With DFT (PBEsol), we obtain for the band of the antisymmetric Si-Cl stretch of Cl bonded to Si (one mode per cell) at the reacting site after the step SiCl2(g) → SiCl2* (at the two atoms of one dimer (bare Ge and bare Ge)) on Si(001)-2×1 with all other surface sites capped by H (2.4 nm² supercell) (remark: the product may have lower forms) an average length of the bonds undergoing the stretching vibration of 2.058 Å.
With LAK on r²SCAN geometries, we obtain for a Zn atom (bonded to 5 O; to 4 O without the defect; 3.62 Å from the defect) at an O vacancy holding two H (charge 0; as two H on metals; the missing O was bonded to 1 In, 2 Ga and 1 Zn; nearest metals Ga at 1.8 Å, Ga at 2.1 Å, In at 2.1 Å, Zn at 2.6 Å and Zn at 3.6 Å) in amorphous multicomponent oxide with In, Ga and Zn cations in a mole ratio of 1:2:1 (remark: such values missed their lab check; a learned potential made the glass; the sign means little, as η is near 1) a C_Q (e²qQ/h) of ⁶⁷Zn of -22.6 MHz.
Calculations on the reaction O-H* + HfCl4 → O-HfCl3* + HCl at a full inhibitor layer of aniline (bound by aniline + OH* → C6H6N* + H2O; 2.7 per nm²) on a-TiO2 with an OH site density of 4.1 sites/nm² (in-plane cell area 1.46 nm², pressure of the gas 10 Pa) with transition-state theory on HSE06-D3(BJ)//r²SCAN+rVV10 (remark: not checked against measurements; from a constrained structure, not a true saddle; one patch of a glass that a learned potential made; with estimated vibrations) yield a log10 of the fraction of impinging molecules that react at 250 °C of 0.0.
With a collision-limit estimate on PBE0-D3(BJ) with Lindemann falloff, we obtain for the gas-phase reaction Ru(C2H5)Cp(CO)2 → Ru(C2H5)Cp(CO) + CO (remark: not checked against measurements; the bound may be far too high) a log₁₀ kub (s⁻¹), upper bound at T = 300 °C and p(N2) = 100 Pa of 3.3.